First-principles data

Q: What does r2SCAN give for ZnO, layered hexagonal, buckling suppressed by constraint, Ca dopant on 8.33% of cation sites (clamped to the wurtzite phase's (0001) plane at -2% biaxial strain, one quasi-random Zn44Ca4O48 cell) (remark: not checked against measurements)?
A: The lattice constant a is 3.216 Å and the lattice constant c is 5.399 Å.

Q: What does r2SCAN+rVV10 give for perovskite SrZrO3 with 2 La for Sr and 1 Sr vacancy in 8 formula units (lowest arrangement found, stress-free, space group Pm, pseudocubic axes a ≤ b ≤ c) (remark: not checked against measurements)?
A: The lattice constant a is 4.081 Å, the lattice constant b is 4.082 Å, the lattice constant c is 4.110 Å, the volume per formula unit is 68.45 Å³, the mean bond angle at the anions that join octahedra is 155.1 degrees and the largest deviation of a cell angle from 90° is 0.4 degrees.

Task: estimate the LDA result for Ga/Lu co-doped zinc-blende AlN (16.7% Ga and 16.7% Lu, as fractions of cation sites) (stress-free, one quasi-random Al32Ga8Lu8N48 cell) (remark: not checked against measurements).
Answer: lattice constant a 4.474 Å

Task: estimate the r2SCAN+rVV10 result for a perovskite (SrHfO3)_8 cell with In occupying 1 and Ta occupying 1 of the Hf positions (lowest arrangement found, stress-free, space group P-1, pseudocubic axes a ≤ b ≤ c) (remark: not checked against measurements).
Answer: lattice constant a 4.064 Å, lattice constant b 4.070 Å, lattice constant c 4.080 Å, volume per formula unit 67.47 Å³, mean bond angle at the anions that join octahedra 157.6 degrees and largest deviation of a cell angle from 90° 0.2 degrees

Q: What does LDA give for layered hexagonal (held flat) ZnO with La on 12.5% of the cation sites and compensating vacancies on 6.25% of the cation sites (stress-free, one quasi-random Zn39La6O48 cell) (remark: not checked against measurements)?
A: The lattice constant a is 3.411 Å and the lattice constant c is 4.588 Å.

Q: What does PBEsol give for layered hexagonal (held flat) GaN with Zn on 25% of the cation sites and W on 8.33% of the cation sites (stress-free, one quasi-random Ga32Zn12W4N48 cell) (remark: not checked against measurements)?
A: The lattice constant a is 3.339 Å and the lattice constant c is 4.756 Å.

Task: estimate the PBEsol result for Li/Si co-doped rocksalt AlN with 12.5% Li and 25% Si on the cation sites (stress-free, one quasi-random Al30Si12Li6N48 cell) (remark: not checked against measurements).
Answer: lattice constant a 4.013 Å

Task: estimate the r2SCAN result for layered hexagonal Zn0.67Mg0.33O with Y donors on 12.5% of the cation sublattice and compensating metal-site vacancies on 6.25% of it, flat layers imposed (stress-free, one quasi-random Zn23Mg16Y6O48 cell) (remark: not checked against measurements).
Answer: lattice constant a 3.515 Å and lattice constant c 4.429 Å

Q: What does r2SCAN+rVV10 give for zinc blende ZnO with Ca on 16.7% of the cation sites (stress-free, one quasi-random Zn40Ca8O48 cell) (remark: not checked against measurements)?
A: The lattice constant a is 4.634 Å.

Q: What does LDA give for layered hexagonal GaN co-doped with 25 cat% Zn and 25 cat% Sn, held flat (stress-free, one quasi-random Ga24Zn12Sn12N48 cell) (remark: not checked against measurements)?
A: The lattice constant a is 3.382 Å and the lattice constant c is 4.786 Å.

Task: estimate the PBEsol result for wurtzite GaN with 8.33% Cr on the cation sublattice (stress-free, one quasi-random Ga44Cr4N48 cell) (remark: not checked against measurements).
Answer: lattice constant a 3.185 Å and lattice constant c 5.187 Å

Task: estimate the LDA result for Ca-substituted polar orthorhombic Hf0.75Zr0.25O2 with Ca on 6.25% of cation sites and 3.12% of the O sites vacant to compensate it (stress-free, one quasi-random Hf23Zr7Ca2O62 cell) (remark: not checked against measurements).
Answer: lattice constant a 5.196 Å, lattice constant b 4.990 Å and lattice constant c 5.045 Å